First-principles data

## (1 0 0)-oriented MoW2Si6 surface in C2/m, 11.8 Å film
PBE results
remark: doubtful: it includes the strain energy of another functional's geometry
surface energy: 2.4 J/m2